Calculated properties

Compound; System; Theory; Remark; Quadrupole coupling C_Q of ¹¹⁵In [MHz]; Field-gradient asymmetry η
low-density amorphous InGaZnO4 (5.53 g/cm³); "In atom (with a share of the trapped electrons; neighbours O at 2.08, 2.16, 2.38 and 2.40 Å; nearest metal Ga at 2.76 Å; 1.81 Å from the defect) at an O vacancy (charge 0; the missing O was bonded to 2 In and 2 Ga; nearest metals Ga at 1.7 Å, In at 1.8 Å, In at 2.4 Å, Ga at 2.5 Å and In at 3.3 Å)"; LAK on r²SCAN geometries; "such values missed their lab check, which had only other elements; a learned potential made the glass"; -335; 0.43